First-principles data

With GGA-PBEsol, we obtain for a sheet of WMoSe4 (+3.6% uniaxial strain in its plane, at right angles to a shortest lattice vector, other dimensions held) an EA of 3.93 eV.

With GGA-PBEsol, we obtain for a sheet of HfS2 an EA of 5.27 eV.

Calculations on a 2D sheet of ZrPtS4 with r²SCAN yield an EA of 5.33 eV.

With GGA-PBE, we obtain for a 2D sheet of ordered PtS1.25Te0.5Se0.25 (remark: doubtful) an EA of 4.09 eV.

Calculations on a 2D sheet of BiSbS3 (both in-plane lattice constants changed by +1.6%) with GGA-PBEsol (remark: doubtful) yield an EA of 5.49 eV.

With HSEsol, we obtain for a sheet of BAs an EA of 4.08 eV.

Calculations on a sheet of CdCl2 with r²SCAN yield an EA of 3.70 eV.

Calculations on a 2D sheet of BiSbSe2Te with HSE yield an EA of 4.59 eV.

Calculations on a sheet of Bi2SeTe2 (-1% uniaxial strain in its plane, at right angles to a shortest lattice vector) with HSE06@PBE (remark: doubtful) yield an EA of 4.67 eV.

With r²SCAN, we obtain for a 2D sheet of ordered In0.5Ga0.5S0.5Se0.5 an EA of 4.52 eV.

With GGA-PBE, we obtain for a 2D sheet of ordered In0.5Ga0.5Se (remark: doubtful) an EA of 4.43 eV.

With HSE03, we obtain for a 2D sheet of WSe2 an EA of 3.58 eV.

With GGA-PBEsol, we obtain for a 2D sheet of SnO an EA of 2.52 eV.

With HSE, we obtain for a 2D sheet of ordered In0.5Ga0.5Te (remark: doubtful) an EA of 3.65 eV.

Calculations on a 2D sheet of TiMo2S4Se2 (constrained to the TiSn2S4Se2 lattice) with GGA-PBE (remark: doubtful) yield an EA of 5.73 eV.

With GGA-PBE, we obtain for a 2D sheet of WS2 (in-plane uniaxial ε = +2%, ⊥ shortest lattice translation, other dimensions kept constant) an EA of 4.08 eV.

Calculations on a 2D sheet of ZrSSe (both in-plane lattice constants changed by +1.6%) with HSE06@PBE (remark: doubtful) yield an EA of 4.57 eV.

Calculations on a 2D sheet of WSSe with HSE (remark: doubtful) yield an EA of 3.06 eV.

Calculations on a 2D sheet of GeSb2SeTe3 with GGA-PBE (remark: doubtful) yield an EA of 4.91 eV.

Calculations on a 2D sheet of ZrPtS2Se2 (uniaxial strain of +1.5% parallel to the shortest primitive vector) with r²SCAN (remark: doubtful) yield an EA of 5.30 eV.

Calculations on a sheet of GaSe with HSE06@PBE yield an EA of 3.69 eV.

With r²SCAN, we obtain for a sheet of PtPdS4 (+3% biaxial strain in its plane) an EA of 5.39 eV.

With r²SCAN, we obtain for a sheet of Sn2SeTe (remark: doubtful: the k-points may have missed a band edge, or a crossing of bands) an EA of 3.30 eV.

Calculations on a 2D sheet of ZrSe3 with GGA-PBEsol yield an EA of 5.00 eV.

With GGA-PBEsol, we obtain for a 2D sheet of ordered SnS0.5Se0.5 (constrained to the Pb2SSe lattice) (remark: doubtful: the k-points may have missed a band edge, or a crossing of bands) an EA of 3.52 eV.

Calculations on a sheet of HfTi3Se6S2 (on the lattice of HfSn3Se6S2) with GGA-PBEsol yield an EA of 5.50 eV.

With GGA-PBEsol, we obtain for a 2D sheet of SnSO4 an EA of 3.61 eV.

Calculations on a sheet of Sb2SeTe2 with BLYP yield an EA of 4.37 eV.

Calculations on a 2D sheet of ordered W0.5Mo0.5STe (both in-plane lattice constants changed by +2.4%) with r²SCAN yield an EA of 4.23 eV.

With GGA-PBE, we obtain for a sheet of InGaS2 (-1.5% uniaxial strain in its plane, at right angles to a shortest lattice vector) (remark: doubtful) an EA of 4.05 eV.

Calculations on a 2D sheet of ordered W0.75Mo0.25S1.75Te0.25 (both in-plane lattice constants changed by -1.2%) with GGA-PBE (remark: doubtful) yield an EA of 3.49 eV.

With r²SCAN, we obtain for a 2D sheet of SnSe2 an EA of 5.24 eV.